DFT results

One impact of a neutral 35 eV Ar atom on bare Si(100), with buckled dimers (p(2×2)) (incident along the normal, on a line that passes 1.79 Å from Si at the top and 0.84 Å from Si 1.4 Å below the top, slab at 0 K, depths below the host's highest atom, negative above it) was studied in r2SCAN molecular dynamics (remark: one trajectory, not a mean), where its nearest-neighbor distance of the projectile at t = 31.9 fs equals 1.62 Å, its nearest-neighbor distance of the projectile at t = 33.2 fs equals 1.64 Å, its nearest-neighbor distance of the projectile at t = 81.6 fs equals 2.42 Å, its nearest-neighbor distance of the projectile at t = 210.7 fs equals 3.03 Å, its nearest-neighbor distance of the projectile at t = 303.7 fs equals 3.58 Å and its nearest-neighbor distance of the projectile at t = 387.7 fs equals 4.18 Å.